Task: estimate the SevenNet-l3i5 (machine-learned potential) result for Ga3 In1 O6 (Cm) (at 7.5 GPa).
Answer: atomic volume 11.3 Å³ per atom

Task: estimate the HSEsol result for cubic perovskite caesium magnesium fluoride (under uniaxial strain of -3% in the [111] direction).
Answer: computed E_gap 8.91 eV